Simulation summary

1. LuAgAs2 (space group P4/nmm): r2SCAN meta-GGA ρ_calc 9.10 g/cm³, formation energy ΔEcp relative to the most competing phases 85 meV per atom, cohesive energy (E_coh) 4.00 eV atom⁻¹, density of states at the Fermi level 0.21 per eV per atom
2. cubic cesium lead fluoride: AFQMC on cohesion (against r2SCAN+rVV10) ΔE_coh (AFQMC − DFT) -0.03 eV atom⁻¹
3. N3NaSi2 (space group No. 36): DD-RSH-CAM calculated bandgap 6.78 eV
4. pyrochlore Lu2Ge2O7 (space group Fd-3m): DFT (PBEsol) net spin moment 0.00 μB/atom
5. F5GaK2 (space group No. 123): r2SCAN+rVV10 ρ_calc 3.08 g/cm³, formation energy ΔEcp relative to the most competing phases 37 meV per atom, cohesive energy (E_coh) 4.21 eV atom⁻¹
6. tetragonal cesium bifluoride: r2SCAN meta-GGA V/N 18.3 Å^3/atom
7. Mn6SmSn6 (space group No. 191): r2SCAN meta-GGA V/N 19.9 Å^3/atom
8. Au2CoCrO4 (space group No. 164): r2SCAN+U net spin moment 0.00 μB/atom
9. AgC3Rb2 (space group No. 160): DD-RSH-CAM with spin-orbit coupling calculated bandgap 5.83 eV
10. B2SnTi2 (space group No. 187): r2SCAN meta-GGA ρ_calc 6.13 g/cm³, formation energy ΔEcp relative to the most competing phases 2 meV per atom, cohesive energy (E_coh) 5.82 eV atom⁻¹, density of states at the Fermi level 0.28 per eV per atom
11. CsInO6Pb2 (space group No. 12): r2SCAN meta-GGA net spin moment 0.00 μB/atom
12. Na2Ti5O8N2 (space group Cm): r2SCAN+rVV10 ρ_calc 3.57 g/cm³, formation energy ΔEcp relative to the most competing phases 59 meV per atom, cohesive energy (E_coh) 6.25 eV atom⁻¹